Computed values

Hf3TiS5Se3 [Cm], sheet, 1 layer
functional: HSE06+D3(BJ)
computed minimum vertical band gap: 1.284 eV
hole effective mass (harmonic mean over directions): 0.285 m₀